B_i near the a-Al₂O₃/a-InGaZn₄O₇ interface, 1.2 Å into the amorphous InGaZn4O7 from interface 1, bonded to 3 O at charge +3, bonded to 3 O at charge +1 by TASK (remark: one site in one model; a metastable level in HSE06; includes a wider rearrangement of the stack; not converged with the cell's size; its depth differs with its charge; the same calculation in HSE06 missed its lab check) -> ε(+2/+1) − E_VBM, a-InGaZn₄O₇ 1.15 eV
substitutional N on an O site near the amorphous HfO₂/amorphous InGaZn₄O₇ interface, 0.7 Å into the amorphous HfO2 from interface 2, at a site bonded to 3 Hf by DFT (r2SCAN) (remark: one site in one model; one charge is only metastable; not converged with the cell's size; the same calculation in HSE06 missed its lab check) -> ε(+1/0) − E_VBM, a-InGaZn₄O₇ 1.46 eV